Calculated properties

Si at the Σ13 symmetric tilt grain boundary of fcc Cu with boundary plane (510) and tilt axis [001] (solute coverage of one atom per 0.98 nm²) was studied in RPBE (remark: the same calculation in r2SCAN missed its lab check), where its ΔE<sub>seg</sub> for the most stable segregation site, bulk Cu substitutional reference (negative = attractive) equals -0.31 eV.